{"compound": "hexagonal close-packed titanium", "system": "gold at a substitutional site (AuTi), 1 of 36 replaced", "method": "HSE06", "substitutional energy [eV]": -0.52}
{"compound": "TiTa6W5", "space_group": "Immm", "system": "(001) surface, 20.5 Å film", "method": "PET-OMat-S (machine-learned potential)", "γ_surf [J m⁻²]": 2.68}
{"compound": "Cu3Al2GaTe6", "space_group": "P31m", "method": "PBEsol", "volume [Å3/atom]": 27.0}
{"compound": "Zr4Fe2As3", "space_group": "Amm2", "method": "PBEsol", "Voigt-Reuss-Hill Poisson ratio ν_VRH": 0.285, "polycrystalline P-wave velocity [km s⁻¹]": 5.696, "transverse acoustic velocity vT in polycrystalline form [km s⁻¹]": 3.123, "Debye temperature ΘD from the average sound velocity [K]": 407.8}